DFT (LDA) predicts that the polar Pca2₁ phase of HfO$_2$ with 12.5 cat.% La and compensating vacancies on 3.12% of O sites ((001) film at +2% biaxial strain, one quasi-random Hf28La4O62 cell, single domain, axis 1 the long one and 3 along the polarization as counted from fluorite) (remark: not checked against measurements; the polar phase is strongly distorted) has an e33 piezoelectric coefficient of -1.19 C/m², an e31 piezoelectric coefficient of -1.49 C/m², an e32 piezoelectric coefficient of -1.40 C/m², an e15 piezoelectric coefficient of -0.17 C/m² and an e24 piezoelectric coefficient of 0.51 C/m².
PBEsol with a finer k-mesh on r2SCAN+rVV10 geometries gives a shorted capacitor of wurtzite GaN (0001) between NiO2-ended LaNiO3(001) electrodes (8 cation planes thick, cubic perovskite LaNiO3 strained to fit the film, single domain) (remark: the same calculation in r2SCAN+rVV10 missed its lab check; an electrode reconstructed; an interface reacted; sensitive to spin; includes any change in the interface's bonding) a Φ$_n$(P away from electrode) − Φ$_n$(P toward electrode) of 0.06 eV.
DD-PBE0 on HSE06 geometries gives a bromine dopant on an oxygen site in monoclinic HfO$_2$ (P2$_1$/c) (charge +2, spin 1/2, on the O site with 3 Hf at a mean 2.08 Å, about C1 symmetry, nucleus: O with 4 Hf at 2.17 to 2.28 Å, 4.89 Å from the atom with the most spin) (remark: this charge is never the stable one) a ¹⁷O hyperfine coupling (A$_{xx}$ + A$_{yy}$ + A$_{zz}$)/3 of -7.05 MHz, a uniaxial hyperfine constant b of the oxygen-17 nucleus (A∥ = a + 2b) of -4.39 MHz, an e²qQ/h for ¹⁷O of -0.67 MHz and a net unpaired spin inside the atomic Voronoi polyhedron of 0.027 electrons.
r2SCAN on HSE06 geometries gives Ga on Al's site next to interstitial Cu in α-Al2O3 (R-3c) (charge +2, spin 1/2, about C1 symmetry, nucleus: Cu with 6 O at 1.90 to 2.04 Å and 2 Al at 2.24 to 2.25 Å, part of the defect and with the most spin) (remark: transition-metal guests' couplings missed their lab check; the orbital term is left out, and may be large) an axial hyperfine parameter b of copper-63 (A∥ = a$_{iso}$ + 2b) of 249 MHz.
DFT-r2SCAN predicts that platinum diffusion by exchange with a vacancy in HfC (Fm$\bar{3}$m) (on C's site, paired with a vacancy of C) (remark: not checked against measurements) has a solute–vacancy binding energy (positive = attractive) of 0.20 eV.
r2SCAN+rVV10 predicts that an isolated Mg adatom on H-passivated Si(111) with one H per top-layer Si atom has a distance to the closest H atom at the transition state for the easiest surface hop of 3.21 angstrom, an adatom height at the transition state of the easiest hop, relative to the clean surface's outermost atom of 2.61 angstrom, a Bader charge at the transition state for the most favourable hop of 0.06 e and an abs(m$_s$) of the adatom from Hirshfeld partitioning, saddle point of the lowest-barrier hop of 0.00 μ_B.
HSE06 on r2SCAN geometries gives a Zn atom (bonded to 5 O; to 4 O without the defect; 3.48 Å from the defect) at an O vacancy (charge 0; the missing O was bonded to 2 Ga and 1 Zn; nearest metals Zn at 1.5 Å, Ga at 1.6 Å, Ga at 2.5 Å, Zn at 3.0 Å and Ga at 3.3 Å) in a-GaZnO (Ga:Zn = 1:1) (remark: such values missed their lab check; a learned potential made the glass) a nuclear quadrupole coupling constant C_Q of ⁶⁷Zn of -27.3 MHz.
r2SCAN+rVV10 predicts that a shorted metal/Al$_{0.75}$Y$_{0.25}$N/metal structure ((0001)-oriented wurtzite film, Co(0001) electrodes) (8 cation planes thick, ordered alloy with zigzag chains of the rarer cation, hcp Co strained to fit the film, abrupt single-domain model) (remark: this method missed its lab check; includes any change in the interface's bonding) has a Φ$_n$(P away from electrode) − Φ$_n$(P toward electrode) of -0.30 eV and a λ$_{eff}$ of the electrode/film interface of -0.011 angstrom.